Simulation summary

PBEsol on HSE06 geometries predicts that a pair made of a native N interstitial and a Ge-on-Al substitution in wurtzite AlN (P6₃mc, no. 186) (charge +1, spin 1/2, about Cs symmetry, nucleus: Al with 5 N at 1.91 to 2.22 Å, 3.22 Å from the atom with the most spin) (remark: the isotropic part lacks core polarization) has a ²⁷Al Fermi contact coupling A_iso of -6.42 MHz and a ²⁷Al dipolar hyperfine coupling b (A∥ = a_iso + 2b) of 0.24 MHz.